{"formula": "Cs₃Ac₃PuO₈", "sg": "R-3m", "xc": "DFT-r2SCAN", "electron effective mass along c [m_e]": 20}
{"formula": "Sr6Si2Bi", "sg": "Immm", "xc": "DFT-r2SCAN", "interstitial electron count per f.u.": 1.04}